Crystal; System; Theory; Intrinsic atomic orbital charge on Sr [e]; Intrinsic atomic orbital charge on the NO3 ligand [e]; Mean intrinsic atomic orbital charge per water ligand [e]; Intrinsic atomic orbital charge on the hydroxide ligand [e]; Intrinsic atomic orbital charge on the most positive H [e]
aqueous [Sr(NO3)(OH)(H2O)6] complex; "distorted dodecahedral, singlet, ligand bound by 1 O; ligand, in any protonation state: nitrate"; ωB97M-V/SMD//B3LYP-D4 with no outer waters; 1.80; -0.90; -0.05; -0.60; 0.428